First-principles data

Task: estimate the r²SCAN ΔSCF on r²SCAN+rVV10 geometries result for a surface Si atom (bonded to 3 Si, and to N of the adsorbate; 0.2 Å below the adsorbate-free surface's top heavy atom) beside reacted SiH3(NMe2) (split into SiH3 (on Si) and C2H6N (on Si)) on p(2×2) asymmetric-dimer reconstruction of clean Si(100) (coverage 0.85 per nm²) (remark: its lab check passed, but had no case like this; other products may be lower).
Answer: Si 2p3/2 binding energy (referenced to the vacuum level of the adsorbate-free surface, calibrated to one measured line) 104.88 eV, EB(Si 2p3/2) − EB(substrate Si 2p3/2) 0.63 eV, Si 2p3/2 BE shift from the substrate line (initial-state part only) 0.36 eV and final-state component of the Si 2p3/2 CLS (referenced to the substrate line) 0.27 eV

Task: estimate the PBEsol ΔSCF on r²SCAN+rVV10 geometries result for a Si atom (in C4H11NSi; bonded to N and 2 C, and to O of the surface) of the adsorbed product of the step O-SiMe2(NMe2)* + H → O-SiMe2(NMeCH2)* + H2 (earlier: SiMe2(NMe2)2 binds at O-H and loses NMe2 as HNMe2) on SiO2(101) (α-cristobalite, single SiOH: 4.9 nm⁻²) (coverage 0.61 per nm²) (remark: its lab check passed, but had no case like this; the product may have lower forms).
Answer: Si 2p3/2 binding energy (referenced to the vacuum level of the adsorbate-free surface, calibrated to one measured line) 106.97 eV and EB(Si 2p3/2) − EB(substrate Si 2p3/2) -1.44 eV